Crystal & System & Functional & Remark & Result \\
\hline
Rh(C$_2$H$_4$)$_2$(acac) + H$_2$S → RhH(C$_2$H$_4$)$_2$(acac)(SH) (gas phase, oxidative addition) & acac: acetylacetonate & ωB97X-D3(BJ) & - & S···H separation in the product after cleavage of this bond 2.70 Å; Mayer bond order of the broken S-H bond in the product 0.00; distance between the newly bonded Rh and S atoms in the product 2.30 Å; Mayer bond order of the product's new rhodium–sulfur bond 1.03; distance between the newly bonded Rh and H atoms in the product 1.54 Å; Mayer bond order of the product's new rhodium–hydrogen bond 0.75 \\
oxidative addition reaction W(CO)$_5$ + H$_2$S → WH(SH)(CO)$_5$ in the gas phase & - & ωB97X-D3(BJ) & the path may end in a higher isomer of the product & S···H separation in the product after cleavage of this bond 4.03 Å; Mayer bond order of the broken S-H bond in the product 0.04; distance between the newly bonded W and S atoms in the product 2.49 Å; Mayer bond order of the product's new tungsten–sulfur bond 0.91; distance between the newly bonded W and H atoms in the product 1.73 Å; Mayer bond order of the product's new tungsten–hydrogen bond 0.68 \\